Within GW (G0W0 from r2SCAN), C2I4O2Pt2 (C2/c, monoclinic) (P = 2 GPa) is found to have a calculated minimum vertical band gap of 2.931 eV.
LiUFe4Sb4 (Cmmm, orthorhombic) was studied in optB88-vdW (remark: doubtful: it includes the strain energy of another functional's geometry), where its E_form equals 0.03 eV per atom.